Simulation summary

aqueous [GaBr2(H2O)4]⁺ ion, octahedral structure, 2S + 1 = 1 by B3LYP-D4/C-PCM with no outer waters -> bond distance between Ga and Br 2.430 angstrom, shortest gallium–water bond length 2.075 angstrom, d_max(Ga–OH2) 2.098 angstrom